Calculated properties

compound  symmetry  system  theory  result
Ga3Ir5  Cmmm  -  MACE-MPA-0 (machine-learned potential)  GH 90.34 GPa; aggregate Young's modulus Y (VRH) 243.1 GPa; Poisson's ratio νH in the Hill approximation 0.345; longitudinal sound speed in the polycrystalline material 4.771 km s⁻¹; shear sound speed (polycrystalline) 2.318 km s⁻¹; θD from elastic constants 318.4 K
SrMgGe4  P6/mmm  -  PET-OMat-S (machine-learned potential)  GH 19.92 GPa; aggregate Young's modulus Y (VRH) 51.86 GPa; Poisson's ratio νH in the Hill approximation 0.301; longitudinal sound speed in the polycrystalline material 3.728 km s⁻¹; shear sound speed (polycrystalline) 1.988 km s⁻¹; θD from elastic constants 235.6 K
Sn5STe4  R-3m  -  MACE-MPA-0 (machine-learned potential)  GH 20.28 GPa; aggregate Young's modulus Y (VRH) 52.13 GPa; C11 66.43 GPa; C12 24.82 GPa; C13 31.80 GPa; C33 54.59 GPa
Al2SSeTe  Cm  on the lattice of Ga2SSeTe  SevenNet-l3i5 (machine-learned potential)  GH 15.29 GPa; aggregate Young's modulus Y (VRH) 37.47 GPa; Poisson's ratio νH in the Hill approximation 0.225; longitudinal sound speed in the polycrystalline material 3.517 km s⁻¹; shear sound speed (polycrystalline) 2.095 km s⁻¹; θD from elastic constants 227.7 K
C10H2F2O2S2  C2/c  -  rVV10  GH 3.80 GPa; aggregate Young's modulus Y (VRH) 10.42 GPa; Poisson's ratio νH in the Hill approximation 0.369
TaWAl6  C2/m  -  MACE-MPA-0 (machine-learned potential)  GH 106.2 GPa; aggregate Young's modulus Y (VRH) 261.4 GPa; Poisson's ratio νH in the Hill approximation 0.231; longitudinal sound speed in the polycrystalline material 6.402 km s⁻¹; shear sound speed (polycrystalline) 3.789 km s⁻¹; θD from elastic constants 509.2 K
LiGaSe2  P-4m2  -  SevenNet-0 (machine-learned potential)  GH 15.69 GPa; aggregate Young's modulus Y (VRH) 40.77 GPa; C11 68.31 GPa; C12 12.54 GPa; C13 24.43 GPa; C33 46.70 GPa
ZrCoNi  Cmcm  on the lattice of TaCoNi  MACE-MPA-0 (machine-learned potential)  GH 57.24 GPa; aggregate Young's modulus Y (VRH) 159.2 GPa; Poisson's ratio νH in the Hill approximation 0.390; longitudinal sound speed in the polycrystalline material 6.011 km s⁻¹; shear sound speed (polycrystalline) 2.549 km s⁻¹; θD from elastic constants 363.7 K
YLaBa8Se10  P4  -  MACE-MPA-0 (machine-learned potential)  GH 22.26 GPa; aggregate Young's modulus Y (VRH) 56.02 GPa; C11 83.32 GPa; C12 22.87 GPa; C13 14.89 GPa; C33 76.98 GPa
Ga2Sc3N5  I-4m2  lattice fixed to that of In3Ga2N5  r2SCAN  GH 59.75 GPa; aggregate Young's modulus Y (VRH) 156.2 GPa; C11 250.2 GPa; C12 46.47 GPa; C13 106.1 GPa
V12Sn2SiGe  Fm-3  -  PET-OMat-S (machine-learned potential)  GH 47.21 GPa; aggregate Young's modulus Y (VRH) 128.4 GPa; C11 217.5 GPa; C12 119.8 GPa; C44 46.15 GPa; Poisson's ratio νH in the Hill approximation 0.360
Al2Cu6CoPt3  Cm  -  SevenNet-0 (machine-learned potential)  GH 37.92 GPa; aggregate Young's modulus Y (VRH) 105.2 GPa; Poisson's ratio νH in the Hill approximation 0.387; longitudinal sound speed in the polycrystalline material 4.271 km s⁻¹; shear sound speed (polycrystalline) 1.835 km s⁻¹; θD from elastic constants 260.8 K